DFT results

* KBiTe2 (space group R-3m): DFT-PBE calculated density 5.49 g cm⁻³, decomposition energy (negative if stable) -54 meV/atom, cohesive energy 2.68 eV atom⁻¹
* RuCrO4 (space group I4_1md): DFT-r2SCAN calculated density 5.92 g cm⁻³, cohesive energy 5.21 eV atom⁻¹, DOS at E_F 0.235 per eV per atom
* Nb3B2H3 (space group Pmmn): DFT-r2SCAN computed energy band gap 0.00 eV
* Os2Re3Nb3Ta (space group I4mm): DFT-r2SCAN enthalpy of formation -0.23 eV atom⁻¹